Calculated properties

CrN [No. 109] | r2SCAN + spin-orbit coupling | MAE per unit volume: 0.015 MJ/m³ | magnetocrystalline anisotropy energy: 0.0016 meV per magnetic atom